First-principles data

| Crystal | System | Method | Remark | c-axis longitudinal speed of sound under open-circuit conditions [km/s] |
|---|---|---|---|---|
| Be and Sn co-doped wurtzite GaN (4.17% and 4.17% of cation sites, respectively) | fully relaxed, single Ga44Be2Sn2N48 SQS | r2SCAN+rVV10 | not checked against measurements | 8.10 |